Computed values

Calculations on KCaVBr$_{6}$ (C2/c) with r²SCAN+U+rVV10 yield a theoretical minimum direct band gap of 1.44 eV. Calculations on KBN$_{2}$H$_{6}$ (P2$_{1}$) with r²SCAN+rVV10 yield a magnitude of C$_{Q}$(B) of 0.349 MHz and a frequency of the uppermost B NQR line of 0.184 MHz.